Simulation summary

MACE-MPA-0 (machine-learned potential) gives AuY$_2$Zn (Pm, no. 6) (remark: doubtful; without LO-TO splitting) a highest-frequency Γ mode without LO–TO splitting of 139 1/cm. r2SCAN meta-GGA predicts that Al$_4$N$_3$P (Cm, no. 8) has a mean interatomic distance between aluminum and its 4 nearest neighbouring atoms of 2.022 angstrom. MACE-MPA-0 (machine-learned potential) predicts that Mg$_4$NbO$_4$S (I4/m, no. 87) has an E$_{form}$ of -2.0 eV per atom. DFT-LDA predicts that InAl2BAs4 (R3m) has an E$_{form}$ of -0.1 eV per atom. PET-OMat-S (machine-learned potential) predicts that Ba2Ca2Ag3AuBi4 (Cm) has a cell volume per atom of 31 Å³/atom. HSE06 hybrid DFT predicts that AlFeHfMo (P4mm, no. 99) has a theoretical energy gap of 0.0 eV. r2SCAN meta-GGA gives Al2PSb (Pmc21) (+1.2% uniaxial strain along [001]) (remark: doubtful) a mean high-frequency relative permittivity of 9.025 and a direction-averaged n(0) of 3.004. HSE06+D3(BJ) predicts that HfSSe (P3m1, no. 156) (+1% (0001) biaxial strain) has a cell volume per atom of 23 Å³/atom.